First-principles data

Formula  Case  Theory  Remark  Result
OH-terminated α-cristobalite SiO2(101) bearing 4.9 single Si–OH groups per square nanometer  C atom (in C8H21HfO4; bonded to 2 H, O and C; C-O 1.42 Å, C-C 1.51 Å; one of 3 alike) of reacted Hf(OEt)4 (turned into C8H21HfO4 (with H from the slab, on O)), areal coverage of 0.61 per square nanometer  r2SCAN ΔSCF on r2SCAN+rVV10 geometries  not checked against measurements; other products may be lower  initial-state part of the C 1s shift (relative to C bonded to 2 H, O and C in gaseous Hf(OEt)4) 0.23 eV
pristine TiN(100)  C atom (bonded to 3 H and N; one of 10 alike) of intact adsorbed Ta(NMe2)5, areal coverage of 0.86 per square nanometer  r2SCAN ΔSCF on r2SCAN+rVV10 geometries  not checked against measurements  initial-state part of the C 1s shift (relative to C bonded to 3 H and N in gaseous Ta(NMe2)5, after adding the adsorbate-free surface's work function) 0.14 eV